Simulation summary

HSE06 predicts that Pb3SnSSe3 (Amm2) has a cell parameter a of 4.294 Å, a unit cell dimension b of 12.17 Å and a lattice constant c of 8.725 Å. r2SCAN predicts that In substituting for Si (next to 1 Ge and 3 Si) in Si2GeSn (P2/m) (1 in 16) has a cell parameter a of 7.101 Å, a unit cell dimension b of 4.079 Å, a lattice constant c of 7.174 Å, a mean distance between the dopant and its 4 nearest neighbours of 2.617 Å and a ΔV/V (per-atom volumes) of 1.440 %. HSE06 predicts that B incorporated on the Li sublattice (B_Li) in ilmenite-type lithium metaniobate (dopant: B, 12.5%) has a cell parameter a of 5.186 Å, a lattice constant c of 14.50 Å, a mean distance between the dopant and its 6 nearest neighbours of 2.165 Å and a ΔV/V (per-atom volumes) of 1.009 %. PBEsol predicts that Si incorporated on the Sn sublattice (Si_Sn) in Gd3SnO (C222) (1-in-6 replacement) has a cell parameter a of 6.720 Å, a unit cell dimension b of 6.726 Å, a lattice constant c of 4.720 Å, a mean distance between the dopant and its 12 nearest neighbours of 3.303 Å and a ΔV/V (per-atom volumes) of -1.130 %. r2SCAN gives Sr8In2P (P-1) a cell parameter a of 4.434 Å, a unit cell dimension b of 9.193 Å and a lattice constant c of 12.49 Å. r2SCAN gives NbW (Amm2) a cell parameter a of 4.550 Å, a unit cell dimension b of 6.458 Å, a lattice constant c of 9.124 Å, a density ρ of 13.71 g/cm³, an average distance from each atom to its closest neighbor of 2.778 Å and a smallest interatomic separation of 2.775 Å. r2SCAN gives B incorporated on the Ga sublattice (B_Ga) in ordered Ga0.25Al0.75N (Cc) (1-in-4 replacement) a cell parameter a of 10.66 Å, a unit cell dimension b of 6.154 Å, a lattice constant c of 5.327 Å, a mean distance between the dopant and its 4 nearest neighbours of 1.694 Å and a ΔV/V (per-atom volumes) of -3.387 %. r2SCAN predicts that CsPbTlCl6 (P312) has a cell parameter a of 7.253 Å, a lattice constant c of 7.488 Å, a density ρ of 3.685 g/cm³, an average distance from each atom to its closest neighbor of 2.746 Å and a smallest interatomic separation of 2.617 Å. r2SCAN gives Mg2CuInS4 (I-42m) a cell parameter a of 5.610 Å and a lattice constant c of 11.15 Å. r2SCAN gives Se substituting for C in V2AlC MAX phase (P63/mmc) (1 in 8) a cell parameter a of 2.938 Å, a lattice constant c of 13.22 Å, a mean distance between the dopant and its 6 nearest neighbours of 2.253 Å and a ΔV/V (per-atom volumes) of 4.523 %. HSE06 predicts that vanadium incorporated on the W sublattice in WAlO4 (C2/m) (1-in-6 replacement) has a cell parameter a of 9.049 Å, a unit cell dimension b of 5.744 Å, a lattice constant c of 4.527 Å, a mean distance between the dopant and its 6 nearest neighbours of 1.947 Å and a ΔV/V (per-atom volumes) of -0.444 %. r2SCAN gives Ba2Pd4SbS7 (Cm) (near configuration) a cell parameter a of 13.61 Å, a unit cell dimension b of 13.81 Å, a lattice constant c of 8.071 Å and a shortest Sb···Sb pair distance d_min of 2.670 Å. r2SCAN predicts that Pt incorporated on the Ni sublattice (Pt_Ni) in Ca4NiO6 (R-3c) (1-in-4 replacement) has a cell parameter a of 9.149 Å, a lattice constant c of 11.11 Å, a mean distance between the dopant and its 6 nearest neighbours of 2.031 Å and a ΔV/V (per-atom volumes) of 1.569 %. r2SCAN gives Cu2HgGeSe2Te2 (Fmm2) a cell parameter a of 8.478 Å, a unit cell dimension b of 8.516 Å and a lattice constant c of 11.49 Å. r2SCAN gives SrCa2Ga2 (I4/mmm) a cell parameter a of 4.889 Å, a lattice constant c of 13.00 Å, a density ρ of 3.285 g/cm³, an average distance from each atom to its closest neighbor of 2.982 Å and a smallest interatomic separation of 2.448 Å. PBEsol gives Mn substituting for Fe in MgHfFe4 (F-43m) (1 in 16) a cell parameter a of 6.785 Å, a mean distance between the dopant and its 6 nearest neighbours of 2.381 Å and a ΔV/V (per-atom volumes) of -0.104 %.